Computed values

Within r²SCAN with a full core hole, an O atom (neighbours Ga at 1.83 Å (which has 4 O), In at 2.14 Å (6 O), In at 2.14 Å (5 O)) in underdense amorphous InGaZnO$_{4}$ of density 4.75 g/cm³ (non-defective cell, melt-quench realization 2, spectrum broadened by 1 eV, photon energies calibrated using the experimental ZnO peak) (remark: not checked against measurements; a learned potential made the glass) is found to have a peak cross-section of the O K-edge absorption (1st of 3 peaks) of 1.06 Mb, a peak cross-section of the O K-edge absorption (2nd of 3 peaks) of 0.78 Mb and a peak cross-section of the O K-edge absorption (3rd of 3 peaks) of 0.55 Mb.